DFT results

[MACE-MPA-0+D3(BJ) (machine-learned potential)] thallium aluminum antimonide TlAlSb2 (P-4m2, #115) (remark: without LO-TO splitting): highest optical phonon frequency at Γ = 286 cm⁻¹
[PBEsol] Zr2PtNi (P4/mmm) (remark: without LO-TO splitting): highest optical phonon frequency at Γ = 226 cm⁻¹
[PET-OMAD-S (machine-learned potential)] mercury gallium arsenide HgGa2As2 (Cmmm, #65) (remark: without LO-TO splitting): highest optical phonon frequency at Γ = 147 cm⁻¹
[MACE-MPA-0 (machine-learned potential)] TiWCo4 (R-3m) (remark: without LO-TO splitting): highest optical phonon frequency at Γ = 367 cm⁻¹